Simulation summary

r2SCAN with HSE06's shift run on Ga–Ge–Se glass (10 at.% Ga, 32 at.% Ge and 58 at.% Se) (remark: a learned potential made the glass; this method failed a lab check: Tauc gap, between like materials) finished: calculated Tauc optical gap = 1.30 eV
r2SCAN+rVV10 run on Si–Te–Se glass (34 at.% Si, 29 at.% Te and 37 at.% Se) (remark: a learned potential made the glass) finished: density ρ = 3.759 g/cm3, Young's modulus = 14.9 GPa, mean coordination number = 2.68, bond length averaged over all bonds = 2.399 Å, formation energy relative to the pure elements = -0.213 eV atom⁻¹